DFT results

Q: What does DFT-HSE06 give for the trigonal CdGeO6Te (11-20) surface (No. 149) (7.6 Å film)?
A: The surface energy is 1.37 J/m².

Q: What does DFT-PBEsol give for the rhombohedral HfN2Sc (11-20) surface (No. 166) (7.9 Å film)?
A: The surface energy is 3.10 J/m².

Task: estimate the DFT-r2SCAN result for the orthorhombic NO2Zr6 (001) surface (No. 58) (4.9 Å film).
Answer: surface energy 1.75 J/m²

Q: What does PET-MAD-S 1.6 (machine-learned potential) give for the rhombohedral AcNaPo2 (11-20) surface (No. 166) (12.0 Å film)?
A: The surface energy is 0.61 J/m².

Task: estimate the r2SCAN+rVV10 result for the (100) surface of VCoGe (Pnma) (11.9 Å film).
Answer: surface energy 2.49 J/m²

Task: estimate the GAM result for the monoclinic CoNi2Sn4 (110) surface (No. 12) (7.6 Å film) (remark: doubtful: it includes the strain energy of another functional's geometry).
Answer: surface energy 1.00 J/m²

Task: estimate the DFT-r2SCAN result for the hexagonal In3PtSn2Y3 (10-10) surface (No. 189) (13.0 Å film).
Answer: surface energy 0.67 J/m²

Q: What does DFT-HSE06 give for the (100) surface of Ir3RhAl4 (I4/mmm) (10.6 Å film) (remark: doubtful: it includes the strain energy of another functional's geometry)?
A: The surface energy is 2.12 J/m².

Task: estimate the MACE-MPA-0 (machine-learned potential) result for the trigonal dititanium nitride (10-11) surface (No. 162) (12.9 Å film).
Answer: surface energy 2.22 J/m²

Q: What does r2SCAN+rVV10 give for the (100) surface of Ru4Rh5 (I4/mmm) (8.0 Å film) (remark: doubtful: it includes the strain energy of another functional's geometry)?
A: The surface energy is 3.12 J/m².

Q: What does DFT-PBEsol give for the (100) surface of Cd3Zn2Se2Te3 (Imm2) (6.5 Å film)?
A: The surface energy is 0.31 J/m².

Q: What does vdW-DF-cx give for the monoclinic Bi2FInO4 (010) surface (No. 12) (5.1 Å film) (remark: doubtful: it includes the strain energy of another functional's geometry)?
A: The surface energy is 1.44 J/m².

Q: What does PET-OMat-S (machine-learned potential) give for the (0001) surface of ZrZn3 (P63/mmc) (6.5 Å film)?
A: The surface energy is 1.37 J/m².

Task: estimate the DFT-r2SCAN result for the (110) surface of RhNiCuZn (F-43m) (6.1 Å film).
Answer: surface energy 1.82 J/m²

Task: estimate the HSE12 result for the (110) surface of FeCu8 (I4/mmm) (10.7 Å film) (remark: not the ground state; doubtful: it includes the strain energy of another functional's geometry).
Answer: surface energy 1.29 J/m²

Q: What does r2SCAN+SOC give for the rhombohedral AgBa2Cu (11-20) surface (No. 160) (9.2 Å film) (remark: doubtful: it includes the strain energy of another functional's geometry)?
A: The surface energy is 0.51 J/m².